Calculations on a (102)-oriented surface of tetragonal Cu₃GeTe₄ (I4̄2m) with r2SCAN+rVV10 yield a WF of 5.02 eV.